bare wurtzite ZnO(10-10), recoil ejection of Zn from the surface, kick along the outward normal to the Zn atom, which has 3 Zn-O bonds to the surface and lies 0.34 Å below the highest atom, 1.34 nm² cell at 0 K, one trajectory after a recoil of 9.847 eV by r²SCAN molecular dynamics -> potential energy gain after 9.73 fs 0.64 eV, potential energy gain after 20.5 fs 2.17 eV, potential energy gain after 32.82 fs 4.10 eV, potential energy gain after 45.03 fs 5.36 eV, potential energy gain after 62.19 fs 6.01 eV, potential energy gain after 83.18 fs 7.22 eV
a Ga vacancy near the interface of pseudomorphic Al0.5Ga0.5N on GaN(0001), 4.1 Å into the Al0.5Ga0.5N from interface 1, the Ga face, (0001), of GaN against Al0.5Ga0.5N, at a site bonded to 4 N by DFT-HSE06 (remark: one site in one model; a metastable level; the defect moves or rebonds away from this site; a broken-symmetry spin state; this method missed its lab check) -> defect transition level (+2/+1) above EV of GaN 0.36 eV, EC − Et (+2/+1, GaN) 2.85 eV, defect transition level (+2/+1) above EV of Al0.5Ga0.5N 0.63 eV, EC − Et (+2/+1, Al0.5Ga0.5N) 3.52 eV
β-Si3N4(0001) with NH2 and NH coverages of 6.0 and 6.0 nm⁻², band of the symmetric C-H stretch of CH2 bonded to two C (one mode per cell) at the reacting site after the step N-H* + Ru(EtCp)(dmpd) → N-Ru(EtCp)* + Hdmpd (dmpd = 2,4-dimethylpentadienyl), 1.5 nm² cell by r²SCAN+rVV10 (remark: such values missed their lab check in r2SCAN+rVV10; the product may have lower forms) -> harmonic frequency ω 2978 1/cm, band position with Morse anharmonic correction 2847 1/cm, harmonic freq. (deuterated, H → D) 2170 1/cm
amorphous Ga-Zn oxide (Ga:Zn = 2:1), O atom (bonded to 3 Ga and 1 Zn; 3.37 Å from the defect) at interstitial H (charge -1; as a hydroxyl; nearest metals Ga at 2.4 Å, Ga at 2.4 Å, Ga at 2.7 Å, Zn at 2.8 Å and Ga at 3.1 Å) by HSE06 on r²SCAN geometries (remark: such values missed their lab check; a learned potential made the glass; metals trap two of the electrons; includes a lasting rearrangement of the glass) -> ¹⁷O QCC (C_Q) 2.09 MHz
the reaction Al(CH3)3Cl* + NiCl* → Al(CH3)2Cl* + Ni(CH3)Cl* on Al-terminated Ni2Al3(10-11) by harmonic transition-state theory on RPBE//rev-vdW-DF2 (remark: the barrier may be far too high, as the path may not begin at the reactant's lowest pose; only an estimate, as no saddle converged) -> 200 °C forward rate constant per site at unit coverages, log10(k/s⁻¹) -11.6, 300 °C forward rate constant per site at unit coverages, log10(k/s⁻¹) -7.9, 400 °C forward rate constant per site at unit coverages, log10(k/s⁻¹) -5.3, 300 °C reverse rate constant per site at unit coverages, log10(k/s⁻¹) -10.0
amorphous indium zinc oxide with an atomic In:Zn ratio of 1:2, Zn atom (with a share of the trapped electrons; neighbours O at 1.94, 1.97 and 2.12 Å; nearest metal In at 2.64 Å; 4.17 Å from the defect) at interstitial H (charge -1; as a hydroxyl; nearest metals Zn at 2.2 Å, Zn at 2.4 Å, Zn at 2.5 Å, In at 2.7 Å and In at 2.7 Å) by DFT-r2SCAN (remark: such values missed their lab check; a learned potential made the glass; metals trap two of the electrons, and in HSE06 such forms are almost never as stable as charge +1; includes a lasting rearrangement of the glass) -> nuclear quadrupole coupling constant C_Q of ⁶⁷Zn 21.9 MHz, EFG tensor asymmetry 0.43
boron and yttrium co-doped AlN, rocksalt phase, at 4.17% and 4.17% of the cation sites, respectively, stress-free, one quasi-random Al44B2Y2N48 cell by DFT-r2SCAN (remark: not checked against measurements) -> lattice parameter a 4.097 Å
bare α-Al2O3(0001), reaction Zr(NEtMe)4 → Zr(NEtMe)3* + NEtMe* (dissociative adsorption), 1.37 nm² cell by r²SCAN+rVV10 -> Δμ (outward, per cell), adsorbed products minus pre-step surface 0.39 e Å
diamond (C), substitutional strontium atom (Sr_C), charge +1, 3 unpaired electrons, no free-carrier scattering, 1e20 defects/cm³, 300 K, relaxation-time approximation by r²SCAN + T-matrix and Boltzmann transport (remark: this method missed its lab check on dopants that give free carriers; leaves out scattering by the defect's spin or reorientation) -> cut-off frequency below which phonon modes account for 50% of the lattice heat conduction 12 THz, phonon mean free path at 50% cumulative thermal conductivity 130 nm
reaction 1/3 Ru3(CO)12(g) + 3/2 AlH(CH3)2(g) → RuAl(s) + 1/2 Al(CH3)3(g) + 4 CO(g) + 3/2 CH4(g) by r²SCAN+rVV10//rev-vdW-DF2 (remark: this method missed its lab check, putting depositions too far uphill) -> E_elec(products) − E_elec(reactants) 0.19 eV, reaction free energy ΔG(T = 200 °C, pi = 1 bar for each gas) -2.42 eV, reaction free energy ΔG(T = 300 °C, pi = 1 bar for each gas) -2.95 eV, reaction free energy ΔG(T = 400 °C, pi = 1 bar for each gas) -3.46 eV
amorphous HfO2 with 6.7 OH groups/nm², I atom (bonded to Ti, and to Hf of the surface) of intact adsorbed TiI4, coverage 0.84 per nm² by PBEsol ΔSCF on r²SCAN+rVV10 geometries (remark: not checked against measurements; one small patch, and a learned potential made the glass) -> core-level I 3d5/2 binding-energy shift (relative to I bonded to Ti in gaseous titanium tetraiodide) -2.69 eV
a-InGaZnO (In:Ga:Zn = 2:1:3), Zn atom (with a share of the trapped electrons; neighbours O at 1.96, 1.96 and 1.97 Å; H at 1.61 Å; nearest metal Zn at 2.83 Å; 1.61 Å from the defect) at an O vacancy holding one H (charge -1; as H on metal; the missing O was bonded to 2 In and 2 Zn; nearest metals Zn at 1.5 Å, In at 1.7 Å, Zn at 2.1 Å, In at 2.5 Å and In at 3.5 Å) by HSE06 on r²SCAN geometries (remark: such values missed their lab check; a learned potential made the glass; it may ionize in a larger cell; metals trap two of the electrons, and in HSE06 such forms are almost never as stable as charge +1) -> nuclear quadrupole coupling constant C_Q of ⁶⁷Zn 22.0 MHz, EFG tensor asymmetry 0.70